Calculated properties

With r2SCAN+rVV10, we obtain for the band of the Si-H stretch of SiH2 bonded to I and O (2 modes per cell) at the reacting site after the step O-H* + SiH2I2 → O-SiH2I* + HI on a-SiO2 (4.1 OH/nm²) (1.5 nm² surface cell) (remark: such values missed their lab check in r2SCAN+rVV10; one small patch, and a learned potential made the glass; the product may have lower forms) a harmonic wavenumber of the band's lowest mode of 2249 cm-1, a harmonic wavenumber of the band's highest mode of 2284 cm-1, a harmonic wavenumber (as seen by a field normal to the surface) of 2284 cm-1 and a harmonic wavenumber (as seen by a field parallel to the surface) of 2252 cm-1. With r2SCAN+rVV10, we obtain for the band of the N-C stretch of CH2 bonded to C and N (mixed with the N-C stretch of CH3 bonded to N; skeletal bend at Hf bonded to three N and Si; the higher in wavenumber of 2 such; 3 modes per cell) at the reacting site after the step Si-H* + Hf(NEtMe)4 → Si-Hf(NEtMe)3* + HNEtMe on H-passivated Si(100)-2×1 surface made up of H–Si–Si–H dimers (1.2 nm² surface cell) (remark: the product may have lower forms) a harmonic wavenumber of the band's lowest mode of 1175 cm-1 and a harmonic wavenumber of the band's highest mode of 1194 cm-1.